Calculated properties

r2SCAN run on AgCo2O4 [P2/m] finished: bulk modulus B0 = 115 GPa
HSE06 run on RbMgWN3 [Cmcm] finished: calculated min. direct gap = 1.85 eV
r²SCAN, from the Fermi surface run on RhAl [Pnma] finished: average plasma frequency = 5.20 eV
r²SCAN+rVV10 run on ZnMoTeO6 [P21212] finished: formation energy = -1.71 eV per atom
HSE06+D3 run on wurtzite cadmium(II) telluride finished: magnetic moment = 0.00 μB per atom
r²SCAN+rVV10 run on Cu2Te3I2 [R-3m] finished: modulus of rigidity = 12 GPa, E = 31 GPa
r2SCAN run on ordered Sr6Ti5Ge0.5Si0.5O18 [P2/m] finished: bulk modulus B0 = 188 GPa
r²SCAN+rVV10 run on RbNaO [R-3m] finished: magnetic moment = 0.00 μB per atom